Simulation summary

Within ωB97M-V with measured sublimation enthalpies and rev-vdW-DF2's formation energy of the solid, the reaction 31 NiCp2(g) + 12 SiCl4(g) + 55 H2(g) → Ni31Si12(s) + 62 CpH(g) + 48 HCl(g) (remark: this method missed its lab check) is found to have a Δ_rH(298 K) of -8.33 eV. The reaction P=O + HF → P(F)-OH of one molecule with one P=O bond in phosphosilicate glass (PSG) with P:Si = 1:8 (Si32P4O74 model) (at one 1.45 Å P=O bond of the attacked PO4 unit, selected for low transition-state energy, the doubly bonded O bound to 1 P) was studied in rev-vdW-DF2 on r²SCAN+rVV10 geometries (remark: the same calculation in r2SCAN+rVV10 missed its lab check on reaction energies; the glass is a bond-switching model), where its overall reaction energy from the free gas molecule and guest-free glass to the product (negative if downhill) equals -0.19 eV. the isolated neutral He–La diatomic system (collision treated classically, repulsive wall only, lowest state found, as a function of relative translational energy) was studied in scalar-relativistic PBE0 (remark: not checked against measurements), where its momentum transfer cross-section σ_mt at a collision energy of 100 eV equals 1.96 Å², its momentum transfer cross-section σ_mt at a collision energy of 300 eV equals 0.990 Å², its momentum transfer cross-section σ_mt at a collision energy of 1000 eV equals 0.393 Å² and its momentum transfer cross-section σ_mt at a collision energy of 3000 eV equals 0.148 Å². an antiparallel bilayer of WS2 on MoS2 in AbA CbC stacking (sites lettered from the bottom, anions in capitals, strained to a common lattice, doped by two symmetric gates, carriers at 300 K, atoms held fixed) was studied in rev-vdW-DF2 with spin-orbit coupling (remark: not checked against measurements), where its fraction of the 2DHG in layer 1 from the bottom at sheet density p_s = 3×10¹³ cm⁻² equals 0.42, its fraction of the 2DHG in layer 2 from the bottom at sheet density p_s = 3×10¹³ cm⁻² equals 0.58, its fraction of the 2DHG in layer 1 from the bottom at sheet density p_s = 1×10¹³ cm⁻² equals 0.41, its fraction of the 2DHG in layer 2 from the bottom at sheet density p_s = 1×10¹³ cm⁻² equals 0.59, its fraction of the 2DHG in layer 1 from the bottom at sheet density p_s = 0.3×10¹³ cm⁻² equals 0.41 and its fraction of the 2DHG in layer 2 from the bottom at sheet density p_s = 0.3×10¹³ cm⁻² equals 0.59. NEt3 adsorbed on bare α-MoO3(010) (not dissociated, surface concentration 0.77E14 cm-2) was studied in r²SCAN+rVV10 (remark: the gap nearly closes, so it's sensitive to the cell and method), where its adsorption energy, defined as E(adsorbate/surface) − E(surface) − E(free adsorbate) equals -0.79 eV. Within PBEsol on rescaled r²SCAN geometries, a freestanding nanowire (growth direction [100], diameter 0.83 nm) of TiN (#225) (24 atoms/cell, cell formula Ti12N12) (remark: this method missed its lab check on elements' work functions) is found to have a WF of 2.80 eV. Nb substituting for Si in CoSi2 (#225) was studied in r²SCAN + defect scattering theory (remark: not checked against measurements), where its specific residual resistivity (dilute limit) equals 12.4 μΩ cm per at.%. Within rev-vdW-DF2 on r²SCAN+rVV10 geometries, one Cl2 molecule in fluorosilicate glass (SiOF) with 7% F (modelled as Si36F8O68) (at one cell's lowest site, centred 2.92 Å from the nearest atom of the undisturbed glass, closest contact Cl to O 3.16 Å) (remark: not checked against measurements; the glass is a bond-switching model) is found to have a binding energy of the dissolved species in the host (free gas as zero, negative if bound) of -0.47 eV. Within rev-vdW-DF2, an adlayer of Al(CH3) on Mo(111) (1.2 nm² cell) is found to have a work function Φ at 0.8 nm⁻² of 4.08 eV, a layer-averaged Bader charge of the adsorbates at a surface density of 0.8 nm⁻² of 0.19 e, a work function Φ at 2.5 nm⁻² of 3.85 eV, a layer-averaged Bader charge of the adsorbates at a surface density of 2.5 nm⁻² of 0.20 e, a work function Φ at 4.2 nm⁻² of 3.77 eV and a layer-averaged Bader charge of the adsorbates at a surface density of 4.2 nm⁻² of 0.26 e. Within scalar-relativistic Hartree-Fock, an isolated pair of neutral Ca and Sn atoms (lowest electronic state found, relative to the separate atoms) (remark: not checked against measurements) is found to have a V(r = 0.6 Å) of 1022.5 eV, a V(r = 0.7 Å) of 599.4 eV, a V(r = 0.8 Å) of 371.6 eV, a V(r = 0.9 Å) of 243.7 eV, a V(r = 1 Å) of 165.9 eV and a V(r = 1.1 Å) of 115.5 eV. The initial uptake of (1-ethyl-1,4-cyclohexadiene)(ethylbenzene)ruthenium after the inhibitor ethanol (100 Pa; a full layer wherever it stays) on bare TiN(100) versus amorphous SiO2 with 4.1 OH per nm² (precursor gas at 10 Pa) was studied in transition-state theory on rev-vdW-DF2//r²SCAN+rVV10 (no better than guessing on published processes) (remark: this method missed its lab check on sticking probabilities; first steps on ideal surfaces, not a film's selectivity; one patch of a glass that a learned potential made; the limits are for a further step that takes 1 s or no time; the reference surface relaxed to a lower form; the slab has a lower form; this approach missed its lab check on selectivity; uptake on SiO2 is rough; uptake on TiN(100) may be too low), where its lower limit of log10(uptake rate on TiN(100) / uptake rate on SiO2) at 150 °C equals -72.3, its lower limit of log10(uptake rate on TiN(100) / uptake rate on SiO2) at 250 °C equals -58.5, its lower limit of log10(uptake rate on TiN(100) / uptake rate on SiO2) at 350 °C equals -48.9, its upper limit of the base-10 logarithm of the uptake rate on TiN(100) relative to SiO2 at 150 °C equals -66.2, its upper limit of the base-10 logarithm of the uptake rate on TiN(100) relative to SiO2 at 250 °C equals -50.6 and its upper limit of the base-10 logarithm of the uptake rate on TiN(100) relative to SiO2 at 350 °C equals -41.7. Within ωB97M(2)//PBE0-D3(BJ), the gas-phase reaction CuCp(PF3) → CuCp + PF3 (remark: this method missed its lab check) is found to have a bond dissociation enthalpy at 298 K of 212.7 kJ mol⁻¹. CCC* dissociation into C2* and C* on the Al/Rh-terminated RhAl(110) surface was studied in optB88-vdW//rev-vdW-DF2 (remark: not checked against measurements), where its energy of reaction with all species adsorbed separately equals 0.06 eV. Al-for-Si substitution at the (112)[1-10] symmetric tilt grain boundary in WSi2 with the C11b structure (energetically preferred site, 0.82 nm² of boundary area per solute atom) was studied in r2SCAN, where its r_min(Al–Si) measured from the solute equals 2.59 Å, its r_min(Al–W) measured from the solute equals 2.64 Å, its Bader charge of the Al solute equals 2.03 e and its site volume of the Al solute from Voronoi tessellation equals 13.9 Å³. the aqueous cleavage of the Si-Si bond of Si(OH)3-SiH2CH3 (a cluster model of carbon-doped silicon) by OH⁻ (extra explicit waters: 3, etchant: 1 M, mechanism: associative, path: alternative to the lowest found) was studied in ωB97M-V/C-PCM//B3LYP-D4 (remark: this method missed its lab check), where its Gibbs free energy barrier at 25 °C (largest rise from the reactants or any preceding minimum) equals 43.5 kJ mol⁻¹. Within HSE06, lanthanum-doped Hf0.5Zr0.5O2, monoclinic P21/c polymorph, 18.8% cation-site substitution, 4.69% of O sites vacant as compensation (unstressed, disorder represented by a single Hf13Zr13La6O61 quasirandom cell) (remark: not checked against measurements; the monoclinic phase is strongly distorted) is found to have an orientationally averaged ε_∞ of 4.24. the gas-phase dissociative electron attachment e⁻ + WSCl → WS⁻ + Cl was studied in PBE0-D3(BJ)//ωB97X-D3(BJ) (remark: not checked against measurements; includes a large, rough spin-orbit shift; a ground state's spin is unsure), where its thermodynamic threshold (T = 0 K) equals 3.30 eV. Li2CuSn (F-43m) (r2SCAN structure) was studied in r²SCAN + Boltzmann transport with a constant mean free path (remark: this method missed its lab check), where its ordinary low-field Hall coefficient R_H at 295 K (negative for electrons) equals 2.15 ×10⁻¹⁰ m³/C. Within r2SCAN, interstitial B at the coincidence interface of Si-terminated NiSi2(111) with Ti-terminated TiN(111) (one solute atom per 0.88 nm², matched at 7:12 surface cells, rotated by 10.9°, TiN strained by -2.8% and -2.8%) (remark: this method missed its lab check; an idealized interface, with no sites tried inside the TiN; the conductor would break within itself first; a host atom has crossed to the other face) is found to have a solute-induced change in the work of separation per solute atom in the Rice-Wang model, solute on the NiSi2 side after fracture (negative = embrittling) of 0.26 eV and a ΔW_sep/A, solute on the NiSi2 fracture surface of 0.05 J/m². A free-standing 1.11 nm thick (001) film of NiSi (Pnma) (16 atomic layers, both faces Si-terminated and cut 0.59 Å above the next Ni layer, 300 K, current along [100]) was studied in PBEsol on rescaled r²SCAN geometries (remark: not checked against measurements), where its ballistic conductance per unit width at E − E_F = -0.2 eV equals 6.76 G₀/nm, its ballistic conductance per unit width at E − E_F = -0.1 eV equals 6.25 G₀/nm, its ballistic conductance per unit width at E − E_F = +0.1 eV equals 6.53 G₀/nm and its ballistic conductance per unit width at E − E_F = +0.2 eV equals 7.56 G₀/nm. Within r²SCAN+rVV10, an O atom (in CO2; bonded to C, and to Hf of the surface) of reacted CO2 (turned into CHO3 (with OH from the slab, on Hf)) on a-HfO2 functionalized with OH at 6.7 groups/nm² (adsorbed at a surface density of 0.84 × 10¹⁴ per cm²) (remark: one small patch, and a learned potential made the glass; other products may be lower) is found to have an oxygen–carbon bond length of 1.30 Å, an interatomic distance of the O-Hf bond (adsorbate to substrate) of 2.03 Å and a height above the topmost non-hydrogen atom of the adsorbate-free surface of -1.2 Å. As in an interstitial position in Pb2ZrTiO6 (#160) was studied in r2SCAN, where its nearest-neighbor As-O distance (charge state +5) equals 1.79 Å, its nearest-neighbor As-O distance (charge state +3) equals 1.79 Å, its nearest-neighbor As-O distance (charge state +2) equals 1.83 Å, its nearest-neighbor As-O distance (charge state +1) equals 1.87 Å and its nearest-neighbor As-O distance (charge state -1) equals 1.88 Å. Within transition-state theory on r²SCAN+rVV10, the reaction Ru(EtCp)2 → C14H17Ru* + H* (by C-H scission; Ru(EtCp)2 = bis(ethylcyclopentadienyl)ruthenium) at a full inhibitor layer of acetylacetone (enol) (bound by Hacac → C5H7O2* + ½ H2; 2.7 per nm²) on bare tungsten(110) (in-plane cell area 1.48 nm², pressure of the gas 10 Pa) (remark: not checked against measurements; an unconfirmed saddle; with estimated vibrations) is found to have an Arrhenius activation energy of the surface reaction starting from the adsorbed state at 250 °C of 1.66 eV, a log10 of the prefactor of the reaction from the adsorbed state in s⁻¹ at 250 °C of 12.6, a log10 k_fwd (k_fwd in s⁻¹, adsorbed reactant) at 250 °C of -3.4, a log10 of the rate constant of the reverse reaction in s⁻¹ at 250 °C of 7.0 and a log10 γ (γ = reaction probability per collision) at 250 °C of -15.0. Within HSE06 ΔSCF on r²SCAN+rVV10 geometries, an O atom (in Cl2HOTi; bonded to H and Ti, and to Ti of the surface) of the adsorbed product of the step O-TiCl3* + H2O → O-TiCl2(OH)* + HCl (earlier: TiCl4 binds at O-H and loses Cl as HCl) on hydroxylated anatase TiO2(001), with 4.7 terminal OH per nm² (coverage 0.78 per nm²) (remark: not checked against measurements; the real surface's full reconstruction is left out; the product may have lower forms) is found to have an O 1s core-level shift with respect to O bound to 2 H atoms in gaseous H2O of -2.18 eV. W grown pseudomorphically on Mg(0001) was studied in r²SCAN+rVV10 (remark: this method missed its lab check on wetting), where its wetting energy per atom for monolayer 1 (relative to unstrained bulk metal, negative if wetting is favorable) equals 3.34 eV, its energy change per atom on transferring metal from its unstrained bulk to monolayer 2 equals -0.50 eV, its energy change per atom on transferring metal from its unstrained bulk to monolayer 3 equals 1.24 eV, its Δγ = (E_ML/sub − E_sub − N E_bulk)/A equals 6.13 J/m², its cohesive energy per atom of the first monolayer on the substrate, including film–substrate bonding, vs. free atoms (positive = bound) equals 5.01 eV and its energy per atom to bury the first monolayer beneath the top substrate layer equals -1.19 eV. Si on Ni's site paired with one Ni vacancy in Ni2Si (Pnma) was studied in PBEsol + transition-state theory with r²SCAN vibrations (remark: the same calculation in r2SCAN missed its lab check on diffusion in compounds), where its log10 of the defect diffusion coefficient along the c axis in cm²/s at 300 °C equals -14.9. Within r2SCAN, a Ga atom (neighbours O at 1.79, 1.81 and 1.82 Å; nearest metal In at 2.85 Å; 1.85 Å from the defect) with the most spin in its sphere at an O vacancy (charge +1; the missing O was bonded to 1 In and 2 Ga; nearest metals Ga at 1.8 Å, In at 2.3 Å, Ga at 3.0 Å, Zn at 3.1 Å and Ga at 3.4 Å) in a-In–Ga–Zn–O with cation ratio In:Ga:Zn = 1:1:2 (remark: a learned potential made the glass; it may ionize in a larger cell; this form is never the stable one in HSE06) is found to have a s-orbital spin population in the atom's PAW sphere of 0.055 electrons, a p-projected spin density integrated over the atomic PAW sphere of 0.066 electrons and an on-site d spin population (PAW sphere) of 0.012 electrons. Within PBE0-D3(BJ), gaseous BiCl2 is found to have a permanent dipole moment of 3.56 D, an E_HOMO of -6.25 eV, a computed E_LUMO − E_HOMO of 2.89 eV, a zero-point energy (ZPE) of 4.7 kJ mol⁻¹, a standard-state entropy at 298 K of 319 J/(mol K) and a wavenumber of the strongest IR-active mode in the harmonic approximation of 327 cm⁻¹. Within PBEsol ΔSCF on r²SCAN geometries, a C–F defect pair (C_Si–F_i) in diamond cubic Si (#227) (charge +1, atom: Si with 1 F at 1.74 Å, 1 C at 1.93 Å and 2 Si at 2.38 Å, 1.7 Å from the defect) (remark: such values missed their lab check; one k-point can split like atoms by about 0.3 eV; the frozen core may make Si's shifts 10 to 20% too large) is found to have an E_B(Si 2p) − E_B(Si 2p, perfect crystal) of 1.98 eV. Within transition-state theory on HSE06-D3(BJ)//r²SCAN+rVV10, the reaction CH3* + H* → CH4(g) (recombinative desorption) at two neighbouring atoms of a step's edge (Si-CH3 and Ge-H) on otherwise H-saturated Si(001)(2×1) containing SB steps without rebonding (4.73 nm² slab cell) (remark: r2SCAN+rVV10 missed its lab check on barriers; a spin crossing wasn't calculated; a state with two lone dangling bonds may have a lower, spin-polarized form) is found to have a log10[k(400 °C)/s⁻¹] of -7.0, a log10[k(600 °C)/s⁻¹] of -2.4, a log10[k(800 °C)/s⁻¹] of 0.5 and a log10[k(1000 °C)/s⁻¹] of 2.5. Within LAK with a full core hole on r²SCAN geometries, an O atom (neighbours Ga at 1.83 Å (which has 4 O), In at 2.11 Å (5 O), In at 2.19 Å (6 O)) in amorphous In-Ga oxide (In:Ga = 3:1) (defect-free, quenched sample 1, 1 eV broadening, energy scale calibrated to ZnO's measured peak) (remark: such values missed their lab check; a learned potential made the glass) is found to have a leading-edge position of the O K-edge XAS at σ_abs = 0.25 Mb of 532.01 eV, a center of gravity of the O K-edge absorption from 528 to 548 eV of 538.30 eV, an oxygen K-edge absorption peak energy (1st of 2 peaks) of 533.6 eV and an O K-edge absorption peak energy (2nd of 2 peaks) of 539.0 eV. the gas-phase reaction ZrF4(OH2)⁻ (weakly bound complex) → ZrF4⁻ + H2O was studied in ωB97M-V//ωB97X-D3(BJ) (remark: not checked against measurements), where its 0 K dissociation energy equals 0.47 eV.